1. Al3 Cu12 Ti1 [Fmm2], -0.5% strain applied along the [100] axis: EAM (force field) (remark: doubtful: it relaxed to a cell whose proportions differ from the given one's by over 8%) volume per atom 13.3 A^3/atom
2. B1 Cu1 S2 [P2_1], +1.5% strain applied along the [001] axis: HSE longest Cu–neighbour distance in the first coordination sphere 2.849 Å, average transverse strain -0.492 %
3. zinc-blende MgSe, (001)-plane biaxial strain: -1.5%: LDA strain energy per atom 1.584 meV per atom, mean biaxial stress (tension positive) -0.683 GPa
4. Hf5Se3S [Cm]: MACE-MPA-0 (machine-learned potential) formation enthalpy -1.03 eV per atom